alpha-quartz silica in P3₂21, F at an interstitial site, charge 0, spin 1/2, about C1 symmetry, nucleus: O with 2 Si at 1.61 to 1.62 Å, 2.21 Å from the atom with the most spin by r2SCAN on HSE06 geometries (remark: in a test radical the isotropic part was over 25% off the all-electron value) -> isotropic ¹⁷O HFCC -79.6 MHz, anisotropic ¹⁷O hyperfine coupling constant b (A∥ = a + 2b) -27.4 MHz